Cr4Mn5Al (space group P4/mmm)
functional: DFT (r2SCAN)
CIELAB lightness: 71
a*: 1
CIELAB b*: -2
C*_ab: 2

Fe4Rh5Ir4 intermetallic (space group I4/m)
functional: DFT (r2SCAN)
Fermi-level DOS including spin-orbit effects: 0.90 per eV per atom
binding energy per atom relative to free atoms (SOC included): 5.50 eV per atom

Ti9Ta4Al11 (space group Cmmm)
functional: DFT (r2SCAN)
nearest-neighbour Ti–Ta distance: 2.71 Å
nearest-neighbour Al–Al distance: 2.76 Å
nearest-neighbour Ti–Ti distance: 2.79 Å

FrLiI2 (space group P4/nmm)
functional: r2SCAN+rVV10
nearest-neighbour Li–I distance: 2.70 Å
nearest-neighbour Fr–I distance: 3.86 Å

Ca2MgCu2 intermetallic (space group C2/c)
functional: DFT (r2SCAN)
ρλ figure of merit along the worst transport axis: 17.7 ×10⁻¹⁶ Ω m²

Y6PdZn5 intermetallic (space group Immm)
functional: DFT (r2SCAN)
ρλ figure of merit along the worst transport axis: 19.6 ×10⁻¹⁶ Ω m²

Rb3RuCl7 (space group P4/mbm)
functional: r2SCAN+rVV10
formation enthalpy: -1.66 eV per atom

TiCrIrAl intermetallic (space group F-43m)
functional: DFT (r2SCAN)
interband ε_2 at 3 eV: 20
interband ε_2 at 5 eV: 11

RbGaPaBr6 (space group P-31c)
functional: r2SCAN+rVV10
nearest-neighbour Pa–Br distance: 2.81 Å
nearest-neighbour Ga–Br distance: 3.07 Å
nearest-neighbour Rb–Br distance: 3.37 Å

sodium rhodium bromide NaRhBr4 (space group C2/m)
functional: r2SCAN+rVV10 shifted to the HSE06 gap
calculated optical absorption onset relative to E_g: 0.62 eV
direct-transition absorption onset at α = 10 × 10⁴ cm⁻¹: 2.79 eV
α_direct at λ = 589 nm: 0.00 per μm
ideal solar cell efficiency for a 0.5 μm thick absorber with direct absorption only: 7.8 %

Zr3Fe2Pd intermetallic (space group P4/mmm)
functional: DFT (r2SCAN)
PDOS(E_F) of zirconium 4d orbitals per eV per atom of Zr: 0.47
PDOS(E_F) of iron 3d orbitals per eV per atom of Fe: 0.65
PDOS(E_F) of palladium 4d orbitals per eV per atom of Pd: 0.16

TbAgTe2 (space group P-421m)
functional: r2SCAN+rVV10 shifted to the HSE06 gap
remark: 4f levels left out
calculated optical absorption onset relative to E_g: 0.48 eV
direct-transition absorption onset at α = 10 × 10⁴ cm⁻¹: 2.53 eV
α_direct at λ = 589 nm: 2.9 per μm
ideal solar cell efficiency for a 0.5 μm thick absorber with direct absorption only: 19.7 %

CaIrZn3 intermetallic (space group Cmcm)
functional: DFT (r2SCAN)
nearest-neighbour Zn–Zn distance: 2.49 Å
nearest-neighbour Ir–Zn distance: 2.55 Å
nearest-neighbour Ca–Zn distance: 2.94 Å

C7H11KO9S (space group P-1)
functional: r2SCAN+rVV10
stiffness coefficient c44: 6.8 GPa
stiffness coefficient c55: 9.9 GPa
stiffness coefficient c66: 6.4 GPa
stiffness coefficient c14: 2.8 GPa
stiffness coefficient c15: -1.6 GPa
stiffness coefficient c16: 0.0 GPa

GdScGeH (space group I4/mmm)
functional: DFT (r2SCAN)
plasma energy ħω_p: 2.09 eV
root-mean-square Fermi velocity: 3.30 ×10⁵ m/s
ρλ: 47.4 ×10⁻¹⁶ Ω m²
smallest principal plasma frequency: 1.70 eV
plasma frequency along the direction where it is highest: 2.71 eV
ρ_0λ along the best axis: 38.6 ×10⁻¹⁶ Ω m²

LaCeRu2Sn2 intermetallic (space group Cm)
functional: DFT (r2SCAN)
PDOS(E_F) of lanthanum 5d orbitals per eV per atom of La: 0.20
PDOS(E_F) of lanthanum 4f orbitals per eV per atom of La: 0.050
PDOS(E_F) of cerium 5d orbitals per eV per atom of Ce: 0.29
PDOS(E_F) of cerium 4f orbitals per eV per atom of Ce: 0.65
PDOS(E_F) of ruthenium 4d orbitals per eV per atom of Ru: 0.41
PDOS(E_F) of tin 5s orbitals per eV per atom of Sn: 0.035

lanthanum zinc silicide La3ZnSi3 (space group Imm2)
functional: DFT (r2SCAN)
PDOS(E_F) of lanthanum 5d orbitals per eV per atom of La: 0.70
PDOS(E_F) of lanthanum 4f orbitals per eV per atom of La: 0.059
PDOS(E_F) of zinc 3d orbitals per eV per atom of Zn: 0.010
PDOS(E_F) of silicon 3p orbitals per eV per atom of Si: 0.099

PrPdIn2 (space group I4mm)
functional: DFT (r2SCAN)
interband ε_2 at 3 eV: 15
interband ε_2 at 5 eV: 7.9

Ir2InSi2 (space group I4/mmm)
functional: DFT (r2SCAN)
intensity reflection coefficient at 450 nm: 50 %
intensity reflection coefficient at 550 nm: 41 %
intensity reflection coefficient at 633 nm: 43 %
intensity reflection coefficient at 650 nm: 44 %

Tc3Se4Cl (space group P-1)
functional: r2SCAN+SOC
r2SCAN band gap with spin-orbit coupling: 0.68 eV

Sr3Rh2Ga9 (space group Immm)
functional: DFT (r2SCAN)
stiffness coefficient c44: 34.7 GPa
stiffness coefficient c55: 63.4 GPa
stiffness coefficient c66: 34.8 GPa

protactinium zirconium iodide PaZrI6 (space group P-31m)
functional: r2SCAN+rVV10
mean energy of the filled iodine 5p states measured from the valence band edge: -3.73 eV

Cs5BrCl4 (space group I4/m)
functional: r2SCAN+rVV10 shifted to the HSE06 gap
direct-transition absorption onset at α = 1 × 10⁴ cm⁻¹: 5.98 eV
calculated optical absorption onset relative to E_g: 0.21 eV
direct-transition absorption onset at α = 10 × 10⁴ cm⁻¹: 6.51 eV
α_direct at λ = 589 nm: 0.00 per μm
ideal solar cell efficiency for a 0.5 μm thick absorber with direct absorption only: 0.0 %

zirconium aluminum carbide Zr3Al4C6 (space group R-3m)
functional: DFT (r2SCAN)
absorption cross section per unit volume of a small sphere in water from 400 to 700 nm: 13 μm²/μm³
absorption cross section per unit volume of a small sphere in water from 700 to 1350 nm: 7.7 μm²/μm³

barium palladium silicide BaPd2Si (space group Pmmn)
functional: DFT (r2SCAN)
plasma energy ħω_p: 3.96 eV
root-mean-square Fermi velocity: 6.27 ×10⁵ m/s
ρλ: 21.4 ×10⁻¹⁶ Ω m²
smallest principal plasma frequency: 1.14 eV
plasma frequency along the direction where it is highest: 4.86 eV
ρ_0λ along the best axis: 14.5 ×10⁻¹⁶ Ω m²

Ta14NbIr intermetallic (space group Cmmm)
functional: DFT (r2SCAN)
plasma energy ħω_p: 5.36 eV
root-mean-square Fermi velocity: 4.48 ×10⁵ m/s
ρλ: 8.30 ×10⁻¹⁶ Ω m²
smallest principal plasma frequency: 4.17 eV
plasma frequency along the direction where it is highest: 6.72 eV
ρ_0λ along the best axis: 5.41 ×10⁻¹⁶ Ω m²

Cs6AgI5 (space group C2/m)
functional: r2SCAN+rVV10
energy above hull (E_hull): 77 meV atom⁻¹
cohesive energy (E_coh): 2.68 eV per atom
theoretical density: 3.81 g/cc
formation energy with SOC: -1.414 eV per atom

Mg3RhAu (space group Cmcm)
functional: DFT (r2SCAN)
remark: elastically unstable
stiffness coefficient c11: 170 GPa
stiffness coefficient c12: 62.9 GPa
stiffness coefficient c13: 33.6 GPa
stiffness coefficient c22: 89.1 GPa
stiffness coefficient c23: 63.5 GPa
stiffness coefficient c33: 171 GPa

palladium bismuth antimonide PdBiSb (space group F-43m)
functional: r2SCAN+rVV10
remark: metallic, and in good metals electrons carry most of the heat
ratio of bulk modulus to shear modulus: 4.35
speed of sound (longitudinal): 3.51 km/s
transverse elastic wave velocity v_t: 1.47 km/s
average acoustic velocity: 1.67 km/s
characteristic Debye temperature Θ: 170 K
minimum lattice thermal conductivity: 0.42 W m⁻¹ K⁻¹

Ba2Ni5Sn4 intermetallic (space group C2/m)
functional: DFT (r2SCAN)
D(E_F): 0.61 per eV per atom

Ba2MgSbO6 (space group R-3m)
functional: DFT (r2SCAN)
main component V_zz of the EFG tensor at Sb: -1.05 ×10²¹ V/m²
η of the EFG at Sb: 0.00
magnitude of C_Q(Sb): 13.8 MHz
highest-frequency Sb NQR line: 4.14 MHz

In4GeSe4 (space group Pa-3)
functional: hybrid DFT (HSE06)
calculated minimum direct band gap: 1.52 eV
calculated band gap with SOC: 1.41 eV